Calculated properties

AsCl2Br (P1); HSE06+D3(BJ); calculated direct band gap 3.673 eV
CuAl3P2Se2 (P-4m2), +2% biaxial strain in the (001) plane; r2SCAN; calculated direct band gap 1.160 eV